Calculated properties

aqueous Si-N bond scission in Si(NHSiH$_3$)$_2$(OH)-NHSiH$_3$ (a cluster representing silicon nitride) by H$_3$PO$_4$ in the presence of H$_3$O⁺, 3 more waters included explicitly, 1 mol dm⁻³ etchant with its components already associated, proceeds associatively by PBE0-D3(BJ)/SMD//B3LYP-D4 (remark: this method missed its lab check; the change with temperature is unreliable; ωB97M-V's Si-N barriers are far below those from measured etch rates) → log10 of the reaction rate per bond in 1/s from the Eyring equation at 80 °C with the preassociated etchant complex at 1 M 4.4, log10 of the reaction rate per bond in 1/s from the Eyring equation at 160 °C with the preassociated etchant complex at 1 M 4.0
GaAlAs$_2$ in the P-4m2 structure with 6.25% substitution of Ga by Si (6.8×10²⁰ cm⁻³), ordered alloy, periodic dopants (q = 0, site sym. -42m), undoped r2SCAN cell by r2SCAN meta-GGA (remark: not checked against measurements) → mean radius R$_1$ of the first coordination shell of Si 2.406 Å, off-centre displacement of silicon 0.00 Å, mean undoped-host bond length at the substitution site 2.460 Å
HfO$_2$ (space group Pca2$_1$), Y–Ta complex (YHf–TaHf), charge -1, spin 1/2, about C1 symmetry, nucleus: Hf with 7 O at 1.99 to 2.25 Å, 3.93 Å from the atom with the most spin by HSE06 hybrid DFT (remark: hardly checked against measurements for such a metal; the electron may be partly the host's own; the isotropic part lacks core polarization) → smallest-magnitude principal value of the ¹⁷⁷Hf hyperfine tensor 7.24 MHz, intermediate-magnitude principal value of the ¹⁷⁷Hf hyperfine tensor 7.35 MHz, ¹⁷⁷Hf principal hyperfine coupling constant (largest in magnitude) 8.85 MHz
In$_2$O$_3$ with an amorphous structure, In atom (bonded to 6 O at 2.12 to 2.33 Å), defect-free quenched configuration #5 by r2SCAN with semicore states (remark: such values missed their lab check, which had only other elements; a learned potential made the glass) → quadrupole coupling constant C_Q of ¹¹⁵In 131 MHz